Calculated properties

With ωB97X-D3(BJ), we obtain for gaseous VOBr3⁺ (doublet, cation of: tribromooxovanadium) a minimum Hirshfeld spin population on any Br atom of 0.04 and a highest Br Hirshfeld spin population of 0.52.

Calculations on an inhibitor layer of butanal (bound by butanal → C4H7O* + ½ H2) on bare Mo(110) (1.54 nm² cell) with RPBE//r²SCAN+rVV10 (remark: r2SCAN+rVV10 missed its lab check on layers' densities and losses) yield a ΔE_rxn per added molecule, 4.6 → 5.2 nm⁻² of 1.03 eV, a ΔE_rxn per added molecule, 5.2 → 5.9 nm⁻² of 2.10 eV and a ΔE_rxn per added molecule, 5.9 → 6.5 nm⁻² of 2.38 eV.

Calculations on Al on the Ni site at the (101) twin boundary in MnP-type NiSi (0.99 solute atoms/nm²) with PBEsol + Landauer transport (remark: the same calculation in r2SCAN missed its lab check on pure metals' clean boundaries; a lower structure may exist; may not be converged) yield a solute contribution to the specific grain boundary resistance of -0.17 fΩ m², a specific resistance of 1.43 fΩ m², an average probability of electron reflection of 47.5 % and an area-normalised Landauer conductance, G/A of 0.3316 ×10¹⁵ S/m².

With rev-vdW-DF2 on r²SCAN+rVV10 geometries, we obtain for the reaction Si-H + HF → Si-F + H2 of one molecule with one Si-H bond in hydrogenated amorphous silicon nitride (SiN:H) with 20% H (modelled as Si44N62H26) (at one 1.48 Å bond picked for a low transition state, with the attacked Si bonded to H at 1.48, N at 1.69, N at 1.72 and N at 1.78 Å, and the leaving H to 1 Si) (remark: the same calculation in r2SCAN+rVV10 missed its lab check on reaction energies; the glass is a bond-switching model) a ΔE_r (free gas + empty glass → reacted glass + free gaseous byproduct, < 0 if favorable) of -1.41 eV.

With HSE06 + Boltzmann transport with a constant mean free path, we obtain for YNiIn2 (Cmcm) (r2SCAN structure, axes a < c < b) (remark: the same calculation in r2SCAN missed its lab check) an ordinary R_H (B ∥ a, B → 0, 295 K) of 2.93 ×10⁻¹⁰ m³/C, a low-field ordinary Hall constant at 295 K for a field applied along the b direction (positive if hole-like) of 4.98 ×10⁻¹⁰ m³/C, a normal Hall coefficient at 295 K in a weak magnetic field parallel to c (negative for n-type conduction) of 2.86 ×10⁻¹⁰ m³/C and an ordinary ⟨R_H⟩ (295 K, B → 0, orientation average) of 3.59 ×10⁻¹⁰ m³/C.

Calculations on Zr-doped CaTiO₃ perovskite (4 Zr replacing Ti per 8 f.u.) (single quasirandom supercell with P1 symmetry at zero stress) with HSE06 on r²SCAN+rVV10 geometries (remark: not checked against measurements) yield a calculated E_gap of 4.61 eV.

Calculations on an O atom (bonded to 3 In and 1 Zn; 3.09 Å from the defect) at an O vacancy (charge 0; the missing O was bonded to 3 In and 1 Zn; nearest metals Zn at 1.9 Å, In at 2.1 Å, In at 2.2 Å, In at 2.7 Å and Zn at 3.3 Å) in non-crystalline In-Zn oxide of metal composition In:Zn = 1:1 with DFT (r2SCAN) (remark: not checked against measurements; a learned potential made the glass; the structure isn't a minimum in HSE06; it may ionize in a larger cell; with the core hole its sign may differ) yield an O 1s binding energy shift in the initial-state approximation, relative to the O mean in the pristine film of 0.16 eV and an O 1s binding energy shift in the initial-state approximation, relative to the same atom without the defect of -0.15 eV.

Calculations on Ce-doped monoclinic HfO₂ (P21/c) with 12.5% of the cations substituted and the dopants clustered on neighboring sites (no applied stress or strain, modeled with a Hf₂₈Ce₄O₆₄ cell) with r²SCAN+rVV10 yield a Bader charge of Ce (average) of 2.41 e, a Bader charge of Hf (average) of 2.72 e and a Bader charge of O (average) of -1.34 e.